Co2RhGa2 in #139 was studied in r2SCAN+rVV10 (remark: the magnetic order is undecided), where its net moment equals 0.61 μB/atom.
Within r2SCAN, Ca3Y2P4 in #63 is found to have a net moment of 0.00 μB/atom.
Within HSE06+D3, YSbSe4 in #31 is found to have a net moment of 0.00 μB/atom.
HfTaN3 in Ibca was studied in r2SCAN, where its net moment equals 0.00 μB/atom.
Within r2SCAN, MoFe3Al6Si2 in #129 is found to have a net moment of 0.00 μB/atom.
Zr5CSb3 in #193 was studied in r2SCAN, where its net moment equals 0.00 μB/atom.
MgGe2Se5 in #2 was studied in r2SCAN+rVV10, where its net moment equals 0.00 μB/atom.
MgAl2SiO6 in #2 was studied in r2SCAN, where its net moment equals 0.00 μB/atom.
Within r2SCAN+U, FeSi2O6 in C2 is found to have a net moment of 0.44 μB/atom.
Gd3TiO6 in Cmc21 was studied in r2SCAN+U (remark: the magnetic order is undecided), where its net moment equals 0.00 μB/atom.
LuUOs4 in #216 was studied in r2SCAN, where its net moment equals 0.00 μB/atom.
Within r2SCAN, NaCa6NiGe2O12 in #155 is found to have a net moment of 0.00 μB/atom.
Within r2SCAN, SrInRhO4 in #14 is found to have a net moment of 0.00 μB/atom.
Within r2SCAN+rVV10, SrGa2BiAs in #11 is found to have a net moment of 0.00 μB/atom.
Within r2SCAN+rVV10, Co2OBr2 in #70 is found to have a net moment of 0.00 μB/atom.
Within r2SCAN, SrCoGe in #109 is found to have a net moment of 0.00 μB/atom.
Within r2SCAN, K10LaSi3O12(NO3) in #146 is found to have a net moment of 0.00 μB/atom.
Within r2SCAN, ordered Cs0.5Rb0.5Au in #225 is found to have a net moment of 0.00 μB/atom.
Within r2SCAN, ordered Ba0.4Sr0.6O in #63 is found to have a net moment of 0.00 μB/atom.
Within r2SCAN+rVV10, SbAsSe4 in #5 is found to have a net moment of 0.00 μB/atom.
Y2CrZrO6 in P21/c was studied in r2SCAN, where its net moment equals 0.00 μB/atom.
tetradymite (Bi2Te2S) in #166 was studied in rev-vdW-DF2, where its net moment equals 0.00 μB/atom.
KBaHgSb in #129 was studied in r2SCAN, where its net moment equals 0.00 μB/atom.
Within PBEsol, Zr12MnAu3 in #202 is found to have a net moment of 0.00 μB/atom.
Within r2SCAN, FeB2 in #62 is found to have a net moment of 0.00 μB/atom.
ordered GaAs0.75P0.25 in #215 was studied in r2SCAN, where its net moment equals 0.00 μB/atom.
Fe2ZrS7 in #31 was studied in r2SCAN+rVV10, where its net moment equals 0.00 μB/atom.
SrYO2 in R-3m was studied in r2SCAN, where its net moment equals 0.00 μB/atom.
Within r2SCANh, NiSnO3 in #148 is found to have a net moment of 0.00 μB/atom.
CSb7 in #12 was studied in r2SCAN+rVV10, where its net moment equals 0.00 μB/atom.
Within HSEsol, Rb2ZnSb2Te5 in Pnnm is found to have a net moment of 0.00 μB/atom.
Mn4BeAlB4 in #119 was studied in r2SCAN, where its net moment equals 0.00 μB/atom.